[r2SCAN] TlSe-type InGaTe2, niobium dopant on a gallium site (Nb_Ga), 1 out of 8: substitution energy = 1.12 eV
[r2SCAN] Ca2PtAuN (P4/mmm), carbon dopant on a nitrogen site (C_N), 1 out of 8: substitution energy = 0.70 eV
[rev-vdW-DF2] Ga2PSb (I-42d), germanium dopant on a phosphorus site (Ge_P), 1 out of 10 (remark: doubtful: it includes the strain energy of another functional's geometry): substitution energy = 1.05 eV
[PBEsol] Ga4As3Bi (C2), indium dopant on a gallium site (In_Ga) (next to 2 As and 2 Bi), 1 out of 24: substitution energy = 0.48 eV
[HSE06] Ca6TaO8 (I4/mmm), fluorine dopant on an oxygen site (F_O) (6-fold site), 1 out of 16: substitution energy = 1.84 eV
[PET-OMat-S (machine-learned potential)] LaPt4Zn (Cmmm), Al substituting for Zn, 1 in 6: substitution energy = -1.12 eV
[HSE06] MgSb2P2O10 (P1), Ge substituting for P (site 1 of 2), 1 in 6: substitution energy = 3.88 eV
[HSE06] L12 TiPt3, yttrium dopant on a platinum site (Y_Pt), 1 out of 24: substitution energy = 1.59 eV
[r²SCAN+SOC] Sn3Ge5Si4 (Cm), C substituting for Ge (site 5 of 5), 1 in 15 (remark: doubtful): substitution energy = 1.98 eV
[r²SCAN+rVV10] Hf3Zr2S6Se4 (P3m1), Sc substituting for Zr (next to 6 S), 1 in 6 (remark: doubtful: it includes the strain energy of another functional's geometry): substitution energy = 0.67 eV
[r2SCAN] L12 TiRh3, manganese dopant on a titanium site (Mn_Ti), 1 out of 8: substitution energy = 1.93 eV
[PET-OMat-S (machine-learned potential)] Mn6CoPt (P4/mmm), Ni substituting for Co, 1 in 4: substitution energy = 0.15 eV
[HSE06] Rb2Mo3As3 (P-6m2), cesium dopant on a rubidium site (Cs_Rb) (site 1 of 2), 1 out of 8: substitution energy = -0.07 eV
[r²SCAN+rVV10] Sc6SnSe5 (C2/m), tantalum dopant on a scandium site (Ta_Sc) (site 1 of 2), 1 out of 24 (remark: doubtful: it includes the strain energy of another functional's geometry): substitution energy = 3.83 eV
[BEEF-vdW] Ti4C2GeSn (P-6m2), zinc dopant on a tin site (Zn_Sn), 1 out of 4: substitution energy = -0.14 eV
[r2SCAN] TaN (P-62m), ruthenium dopant on a tantalum site (Ru_Ta) (6-fold site), 1 out of 18: substitution energy = 4.26 eV